DFT results

Task: estimate the DFT (r2SCAN) result for MgPtAu2O4 [P2/m].
Answer: energy separation between the two highest valence bands 0.66 eV